Simulation summary

According to r2SCAN+rVV10, a (1 0 0) slab of orthorhombic Sr4BiSbTe (I212121) has a surface energy of 0.7 J/m².